Computed values

Crystal	Case	Functional	Remark	Result
bare TiN(100)	bis(ethylcyclopentadienyl)ruthenium adsorbed on a full inhibitor layer of pentanenitrile (bound by BuCN → C5H8N* + ½ H2; 2.8 per nm²), less one molecule per cell,, 1.78 nm² cell	transition-state theory on rev-vdW-DF2//r²SCAN+rVV10	not checked against measurements; its electronic state is in doubt; with estimated vibrations	Arrhenius activation energy of molecular desorption at 250 °C 1.14 eV; log10 k_des (k_des in s⁻¹) for desorption of the intact molecule at 150 °C 4.6; log10 k_des (k_des in s⁻¹) for desorption of the intact molecule at 250 °C 7.2; log10 k_des (k_des in s⁻¹) for desorption of the intact molecule at 350 °C 9.0
amorphous HfO2 with 6.7 OH per nm²	1-octanethiol adsorbed, 2.39 nm² cell	transition-state theory on ωB97M-V//r²SCAN+rVV10	not checked against measurements; one patch of a glass that a learned potential made	Arrhenius activation energy of molecular desorption at 250 °C 1.55 eV; log10 k_des (k_des in s⁻¹) for desorption of the intact molecule at 150 °C 1.1; log10 k_des (k_des in s⁻¹) for desorption of the intact molecule at 250 °C 4.6; log10 k_des (k_des in s⁻¹) for desorption of the intact molecule at 350 °C 7.0; log10 k_des (k_des in s⁻¹) for desorption of the intact molecule at 450 °C 8.7
bare Ru(0001)	tetrakis(dimethylamido)hafnium adsorbed on a full inhibitor layer of 1,2-ethanedithiol (bound by ethanedithiol → C2H5S2* + ½ H2; 3.2 per nm²), less one molecule per cell,, 1.57 nm² cell	transition-state theory on rev-vdW-DF2//r²SCAN+rVV10	not checked against measurements; with estimated vibrations	Arrhenius activation energy of molecular desorption at 250 °C 0.84 eV; log10 k_des (k_des in s⁻¹) for desorption of the intact molecule at 150 °C 9.0; log10 k_des (k_des in s⁻¹) for desorption of the intact molecule at 250 °C 11.0; log10 k_des (k_des in s⁻¹) for desorption of the intact molecule at 350 °C 12.3
bare W(110)	MoO2Br2 adsorbed on a full inhibitor layer of aniline (bound by aniline → C6H6N* + ½ H2; 2.7 per nm²), less one molecule per cell,, 1.48 nm² cell	transition-state theory on optB88-vdW//r²SCAN+rVV10	not checked against measurements; with estimated vibrations	Arrhenius activation energy of molecular desorption at 400 °C 5.24 eV; log10 k_des (k_des in s⁻¹) for desorption of the intact molecule at 250 °C -31.4; log10 k_des (k_des in s⁻¹) for desorption of the intact molecule at 400 °C -20.1; log10 k_des (k_des in s⁻¹) for desorption of the intact molecule at 550 °C -13.0
amorphous SiO2 with 4.1 OH per nm²	bis(ethylcyclopentadienyl)ruthenium adsorbed on a full inhibitor layer of benzoic acid (bound by PhCOOH + OH* → C7H5O2* + H2O; 3.4 per nm²), 1.45 nm² cell	transition-state theory on HSE06-D3(BJ)//r²SCAN+rVV10	not checked against measurements; one patch of a glass that a learned potential made; the slab has a lower form; with estimated vibrations	Arrhenius activation energy of molecular desorption at 250 °C 0.72 eV; log10 k_des (k_des in s⁻¹) for desorption of the intact molecule at 150 °C 9.6; log10 k_des (k_des in s⁻¹) for desorption of the intact molecule at 250 °C 11.3; log10 k_des (k_des in s⁻¹) for desorption of the intact molecule at 350 °C 12.4